Computed values

Nb2TiBa2LiCsO10 (P4/nmm); DFT (r2SCAN); computed Eg^dir: 1.97 eV
BeS (R3m); HSE06+D3; computed Eg^dir: 5.72 eV; E_hull (compound itself excluded from the hull): -1212 meV per atom
NbTlO3 (Fd-3m); hybrid DFT (HSE06); computed Eg^dir: 2.01 eV; computed E_gap with SO coupling: 0.95 eV
ZnMg4O5 (C2/m); DFT (r2SCAN); computed Eg^dir: 4.42 eV
Zn2SiSe4 (I-4); hybrid DFT (HSE06); computed Eg^dir: 2.82 eV; computed E_gap with SO coupling: 2.68 eV
CaSiB2O6 (R-3); hybrid DFT (HSE06); computed Eg^dir: 7.96 eV
BiInLaN (P63mc); hybrid DFT (HSE06); computed Eg^dir: 0.76 eV; computed E_gap with SO coupling: 0.19 eV; ρ: 7.59 g/cm3; E_hull (compound itself excluded from the hull): 61 meV per atom
LiScTi2N4 (Ccc2); hybrid DFT (HSE06); computed Eg^dir: 0.60 eV; ρ: 4.35 g/cm3; E_hull (compound itself excluded from the hull): 60 meV per atom
orthorhombic ErP5O14; hybrid DFT (HSE06) (remark: 4f levels left out); computed Eg^dir: 7.66 eV
InSeO5H (P21/c); HSE06+D3; computed Eg^dir: 4.89 eV; computed E_gap with SO coupling: 4.89 eV; ρ: 4.37 g/cm3; E_hull (compound itself excluded from the hull): 6 meV per atom
Ni4Ta2O9 (P-3c1); hybrid DFT (HSE06); computed Eg^dir: 4.76 eV; ρ: 7.76 g/cm3; E_hull (compound itself excluded from the hull): 11 meV per atom
monoclinic GaTlS2 (C2/c); DFT (r2SCAN); computed Eg^dir: 2.12 eV [expt.: smallest direct gap = 2.62 eV (monoclinic, single crystal, low temperature, exciton peak plus estimated exciton binding energy, exciton absorption)]